Calculated properties

| Crystal | Symmetry | Theory | Theoretical min. direct gap [eV] |
|---|---|---|---|
| Na2CrTi3(PO4)6 | P1, triclinic | r²SCAN+U | 0.64 |